First-principles data

With DFT (r2SCAN), we obtain for Be4SiN4 in P63mc a formation energy from the elements of -1.18 eV per atom.

Calculations on ZnRu2O5 in Cmcm with DFT (r2SCAN) yield a formation energy from the elements of -1.09 eV per atom.

Calculations on MoFe in No. 166 with DFT (r2SCAN) yield a formation energy from the elements of 0.14 eV per atom.

Calculations on Sr2SnC3 in C2/m with DFT (r2SCAN) yield a formation energy from the elements of -0.39 eV per atom.

Calculations on La₂Cr₂O₅ in No. 84 with r2SCAN+U yield a formation energy from the elements of -2.93 eV per atom.

Calculations on MoMn₂B₄ in No. 71 with revTPSS yield a formation energy from the elements of -0.55 eV per atom.

With r2SCAN+rVV10, we obtain for MoNi3As3 in Pbcm a formation energy from the elements of -0.13 eV per atom.

With DFT (r2SCAN), we obtain for SrAlO₂F in No. 194 a formation energy from the elements of -3.47 eV per atom.

With DFT (r2SCAN), we obtain for CaIrO₃F in No. 201 a formation energy from the elements of -2.07 eV per atom.

Experimentally, RuO4 (phase not stated) has a formation enthalpy of -239.3 kJ/mol. Calculations on RuO4 in I-43m with DFT (r2SCAN) yield a formation energy from the elements of -0.67 eV per atom.

With DFT (r2SCAN), we obtain for Ta₃Fe₂Si in No. 5 a formation energy from the elements of -0.33 eV per atom.

With DFT (r2SCAN), we obtain for Sn₃Si in No. 229 a formation energy from the elements of 0.35 eV per atom.